Task: estimate the rev-vdW-DF2 result for supported Re_5 cluster on bare β-phase Si₃N₄(0001) (lowest-energy isomer identified, without surface reaction) (remark: the same calculation in r2SCAN+rVV10 missed its lab check; the surface is metastable, as it has a lower form; the flat form isn't level).
Answer: energy per atom to break the cluster up completely into isolated adatoms on the surface 0.65 eV, detachment energy of one atom to an isolated adatom -0.13 eV, formation energy per atom relative to the bulk metal 1.74 eV and average binding energy per atom of the supported cluster, free-atom reference (positive = bound) 6.34 eV

Task: estimate the PBEsol result for an adsorbed Ru cluster of 5 atoms on fluorinated alpha-Al₂O₃ (0001) having 15.3 F/nm² in bridging positions (lowest-energy isomer identified, without surface reaction) (remark: the same calculation in r2SCAN+rVV10 missed its lab check).
Answer: energy per atom to break the cluster up completely into isolated adatoms on the surface 4.00 eV, detachment energy of one atom to an isolated adatom 5.43 eV, formation energy per atom relative to the bulk metal 3.75 eV, average binding energy per atom of the supported cluster, free-atom reference (positive = bound) 4.02 eV and ΔE of fission into supported clusters of size 3 and 2 6.50 eV

Task: estimate the PBEsol result for Fe_3 on ML 1T-HfS₂ (lowest-energy isomer identified, without surface reaction) (remark: the same calculation in r2SCAN+rVV10 missed its lab check; a much lower form may have been missed; the heaped form may be barely stable, or a saddle).
Answer: energy per atom to break the cluster up completely into isolated adatoms on the surface -0.31 eV, formation energy per atom relative to the bulk metal 1.29 eV and average binding energy per atom of the supported cluster, free-atom reference (positive = bound) 4.36 eV

Task: estimate the rev-vdW-DF2 result for a 6-atom magnesium nucleus on the clean InP(110) surface (lowest-energy isomer identified, without surface reaction) (remark: the same calculation in r2SCAN+rVV10 missed its lab check; the intact adatom is only metastable; a larger cell may hold a lower, longer shape; the flat form isn't level).
Answer: energy per atom to break the cluster up completely into isolated adatoms on the surface -0.05 eV and detachment energy of one atom to an isolated adatom 0.16 eV

Task: estimate the r2SCAN+rVV10 result for a 6-atom Cu cluster on TiN(111) capped by 1 ML F occupying the N sites of the following layer (lowest-energy isomer identified, without surface reaction) (remark: this method missed its lab check; the intact adatom is only metastable; an idealized termination).
Answer: energy per atom to break the cluster up completely into isolated adatoms on the surface 2.01 eV and detachment energy of one atom to an isolated adatom 2.84 eV

Task: estimate the PBEsol result for Zn_5 cluster on monolayer MoSe₂ (lowest-energy isomer identified, without surface reaction) (remark: the same calculation in r2SCAN+rVV10 missed its lab check; a larger cell may hold a lower, longer shape).
Answer: energy per atom to break the cluster up completely into isolated adatoms on the surface 0.36 eV, detachment energy of one atom to an isolated adatom 0.49 eV, formation energy per atom relative to the bulk metal 1.05 eV, average binding energy per atom of the supported cluster, free-atom reference (positive = bound) 0.53 eV and ΔE of fission into supported clusters of size 3 and 2 0.67 eV

Task: estimate the PBEsol result for Ag_3 cluster on bare TiSi₂(001) with the C54 (Strukturbericht) structure (lowest-energy configuration found, surface reaction allowed) (remark: the same calculation in r2SCAN+rVV10 missed its lab check; may include a change of the surface itself; it reacts with the surface, and a lower structure may well be missing; the thin slab distorts; the surface is metastable, as it has a lower form).
Answer: energy per atom to break the cluster up completely into isolated adatoms on the surface -0.21 eV, formation energy per atom relative to the bulk metal 0.26 eV and average binding energy per atom of the supported cluster, free-atom reference (positive = bound) 2.83 eV

Q: What does PBEsol give for a 2-atom Bi cluster on Rh(111) (lowest form found, unreacted with the surface) (remark: the same calculation in r2SCAN+rVV10 missed its lab check)?
A: The energy per atom to break the cluster up completely into isolated adatoms on the surface is 0.01 eV, the detachment energy of one atom to an isolated adatom is 0.02 eV and the average binding energy per atom of the supported cluster, free-atom reference (positive = bound) is 4.66 eV.